| Compound | Case | Theory | Remark | Harmonic wavenumber (intensity-weighted mean) [cm-1] |
|---|---|---|---|---|
| β-Si₃N₄(0001) with OH and NH coverages of 6.0 and 6.0 nm⁻² | band of the symmetric C-H stretch of CH3 bonded to Si (3 modes per cell) at the reacting site after the step O-H* + SiMe3(NMe2) → O-SiMe3* + HNMe2, 1.5 nm² cell | rev-vdW-DF2 | such values missed their lab check in r2SCAN+rVV10; the product may have lower forms | 2930 |
| OH-terminated α-cristobalite SiO₂(101) with 4.9 single Si-OH groups per nm² | band of the symmetric C-H stretch of CH3 bonded to Si (3 modes per cell) at the reacting site before the step O-SiMe3* + Al2Me6 → O-Al2Me5* + SiMe4 (earlier: SiMe3(NMe2) binds at O-H and loses NMe2 as HNMe2), 1.6 nm² cell | rev-vdW-DF2 | such values missed their lab check in r2SCAN+rVV10 | 2931 |